scandium manganese phosphide (ScMn₂P₂) (space group #139)
functional: SevenNet-l3i5 (machine-learned potential)
remark: doubtful: it relaxed to a cell whose proportions differ from the given one's by over 8%
polycrystalline shear modulus in the Voigt-Reuss-Hill approximation: 54.90 GPa
Hill Young's modulus EH: 147.0 GPa
elastic stiffness coefficient c11: 226.9 GPa
elastic stiffness coefficient c12: 151.7 GPa
elastic stiffness coefficient c13: 102.7 GPa
elastic stiffness coefficient c33: 208.9 GPa

Sn₃Ge₂Si₇ (space group #156)
functional: PET-OMat-S (machine-learned potential)
polycrystalline shear modulus in the Voigt-Reuss-Hill approximation: 40.72 GPa
Hill Young's modulus EH: 100.5 GPa
elastic stiffness coefficient c11: 121.3 GPa
elastic stiffness coefficient c12: 35.75 GPa
elastic stiffness coefficient c13: 30.26 GPa
elastic stiffness coefficient c33: 131.4 GPa

UO2H2 (space group R-3m)
functional: SevenNet-l3i5+D3(BJ) (machine-learned potential)
polycrystalline shear modulus in the Voigt-Reuss-Hill approximation: 17.19 GPa
Hill Young's modulus EH: 44.29 GPa
elastic stiffness coefficient c11: 100.3 GPa
elastic stiffness coefficient c12: 53.06 GPa
elastic stiffness coefficient c13: 2.15 GPa
elastic stiffness coefficient c33: 45.29 GPa

ZnFeCr₃AlSe₈ (space group #160)
functional: MACE-MPA-0 (machine-learned potential)
remark: not the ground state
polycrystalline shear modulus in the Voigt-Reuss-Hill approximation: 27.59 GPa
Hill Young's modulus EH: 72.72 GPa
elastic stiffness coefficient c11: 108.3 GPa
elastic stiffness coefficient c12: 49.83 GPa
elastic stiffness coefficient c13: 43.43 GPa
elastic stiffness coefficient c33: 108.9 GPa